Calculations on MoCl5 adsorbed on a full inhibitor layer of pinacolborane (bound by HBpin → BC6H12O2* + ½ H2; 2.7 per nm²) on bare W(110) (1.48 nm² cell) with r2SCAN+rVV10 (remark: it binds more strongly between the inhibitors; the adsorbed precursor is ionized, so this holds only at about one per cell) yield a closest Cl···H contact, Cl of the molecule to H of an inhibitor of 2.38 Å and a net molecular charge in the adsorbed state (Bader partitioning) of -0.87 e.
With r2SCAN+rVV10, we obtain for MoCl5 adsorbed on a full inhibitor layer of (dimethylamino)trimethylsilane (bound by SiMe3(NMe2) + H* → SiC3H9* + C2H7N; 3.3 per nm²) on Si<sub>0.5</sub>Ge<sub>0.5</sub>(100) with Si-OH and Ge-H on every dimer, zigzagging between the two sides of the row (supercell area of 1.22 nm²) (remark: one random arrangement of the alloy) a closest Cl···H contact, Cl of the molecule to H of an inhibitor of 2.69 Å and a z-position of the precursor Mo relative to the top heavy atom of the undisturbed layer of 2.8 Å.
With r2SCAN+rVV10, we obtain for MoCl5 adsorbed on a full inhibitor layer of butanethiol (bound by BuSH → C4H9S* + ½ H2; 5.4 per nm²) on bare Pt(111) slab (supercell area of 1.67 nm²) (remark: the adsorbed precursor is ionized, so this holds only at about one per cell) a closest Cl···H contact, Cl of the molecule to H of an inhibitor of 2.74 Å, a z-position of the precursor Mo relative to the top heavy atom of the undisturbed layer of 1.8 Å and a net molecular charge in the adsorbed state (Bader partitioning) of -0.63 e.
With r2SCAN+rVV10, we obtain for Si2Cl6 adsorbed on a full inhibitor layer of butanethiol (bound by BuSH → C4H9S* + ½ H2; 5.6 per nm²), less one molecule per cell, on bare (100) face of TiN (supercell area of 1.78 nm²) (remark: the reference layer relaxed to a lower form) a closest Cl···H contact, Cl of the molecule to H of an inhibitor of 2.87 Å, a z-position of the precursor Si relative to the top heavy atom of the undisturbed layer of 3.1 Å and a net molecular charge in the adsorbed state (Bader partitioning) of 0.01 e.
With r2SCAN+rVV10, we obtain for HfCl4 adsorbed on a full inhibitor layer of butyl(dimethylamino)dimethylsilane (bound by SiMe2(nBu)(NMe2) + H* → SiC6H15* + C2H7N; 2.5 per nm²) on amorphous HfO2 with 6.7 OH per nm² (1.19 nm² cell) (remark: one patch of a glass that a learned potential made) a closest Cl···H contact, Cl of the molecule to H of an inhibitor of 2.75 Å, a z-position of the precursor Hf relative to the top heavy atom of the undisturbed layer of 0.0 Å and a net molecular charge in the adsorbed state (Bader partitioning) of 0.01 e.
With r2SCAN+rVV10, we obtain for MoCl5 adsorbed on a full inhibitor layer of (dimethylamino)dimethyl(octyl)silane (bound by SiMe2(nOct)(NMe2) + H* → SiC10H23* + C2H7N; 2.8 per nm²), less one molecule per cell, on amorphous SiO2 with 4.1 OH per nm² (1.45 nm² cell) (remark: a better pose may have been missed; one patch of a glass that a learned potential made; the reference layer relaxed to a lower form; the slab has a lower form) a closest Cl···H contact, Cl of the molecule to H of an inhibitor of 2.75 Å, a z-position of the precursor Mo relative to the top heavy atom of the undisturbed layer of -2.1 Å and a net molecular charge in the adsorbed state (Bader partitioning) of -0.04 e.
Calculations on WOCl4 adsorbed on a full inhibitor layer of aniline (bound by aniline + OH* → C6H6N* + H2O; 4.5 per nm²) on amorphous Al2O3 with 7.2 OH per nm² (1.11 nm² cell) with r2SCAN+rVV10 (remark: one patch of a glass that a learned potential made; the slab has a lower form) yield a closest Cl···H contact, Cl of the molecule to H of an inhibitor of 2.84 Å, a z-position of the precursor W relative to the top heavy atom of the undisturbed layer of 2.1 Å and a net molecular charge in the adsorbed state (Bader partitioning) of -0.28 e.
With r2SCAN+rVV10, we obtain for MoO2Cl2 adsorbed on a full inhibitor layer of aniline (bound by aniline + OH* → C6H6N* + H2O; 4.9 per nm²), less one molecule per cell, on hydroxylated wurtzite ZnO(0001), with 5.6 bridging OH per nm² (1.44 nm² cell) (remark: the polar slab has an unscreened field) a closest Cl···H contact, Cl of the molecule to H of an inhibitor of 2.32 Å, a shortest distance from the molecule's Cl to the surface's Zn of 2.48 Å, a shortest distance from the molecule's Mo to the surface's O of 2.07 Å, a z-position of the precursor Mo relative to the top heavy atom of the undisturbed layer of -1.6 Å and a net molecular charge in the adsorbed state (Bader partitioning) of -0.20 e.